Calculated properties

formula	symmetry	system	functional	remark	result
CrI₂ (chromium diiodide)	No. 4	-	TPSS	doubtful	hole mass (harmonic mean over directions) 1.889 m_e
B₃P₂As	No. 119	+0.5% uniaxial strain along [100]	GFN1-xTB (tight binding)	-	hole mass (harmonic mean over directions) 0.222 m_e; energy relative to the unstrained cell 0.312 meV/atom; uniaxial stress, positive in tension 1.603 GPa
Li₈HfO₆	No. 148	at 2.5 GPa	DFT (r2SCAN)	-	hole mass (harmonic mean over directions) 1.329 m_e
Ta2O5	Pbam	-	DFT (PBEsol)	-	hole mass (harmonic mean over directions) 4.907 m_e
SrBiCuO₃	No. 63	-	mBJ	-	hole mass (harmonic mean over directions) 1.906 m_e
ScGaAl₂N₄	No. 156	-	revPBE	-	hole mass (harmonic mean over directions) 0.719 m_e
W₃MoSe₈	No. 44	-	DFT (LDA)	-	hole mass (harmonic mean over directions) 0.837 m_e
HfGeO₄ (hafnium germanate)	No. 31	-	DFT (PBE)	-	hole mass (harmonic mean over directions) 1.801 m_e
SiO₂ (silicon dioxide)	No. 180	-3% biaxial strain in the (0001) plane	DFT (PBEsol)	-	hole mass (harmonic mean over directions) 2.189 m_e; energy relative to the unstrained cell 11.06 meV/atom; mean in-plane stress, positive in tension -4.180 GPa
LaLuTaNbO8	P2	+1% biaxial strain in the (010) plane	DFT (PBEsol)	-	hole mass (harmonic mean over directions) 1.884 m_e; energy relative to the unstrained cell 2.253 meV/atom; mean in-plane stress, positive in tension 3.042 GPa
BaCaTi2O6	Imm2	-1% biaxial strain in the (100) plane	DFT (PBEsol)	doubtful	hole mass (harmonic mean over directions) 1.454 m_e
Li7VAs4	C2/c	-	DFT (PBEsol)	-	hole mass (harmonic mean over directions) 1.130 m_e